According to PBE0-D3(BJ), gaseous In(guan) (guan: N,N'-diisopropyl-2-dimethylamidoguanidinato) has a permanent dipole moment of 3.05 D, an E$_{HOMO}$ of -5.48 eV, a calculated frontier orbital energy gap of 4.52 eV, a ZPE of 758.5 kJ/mol, a S° at T = 298 K of 548 J/(mol K) and a harmonic frequency of the strongest IR band of 1524 cm-1.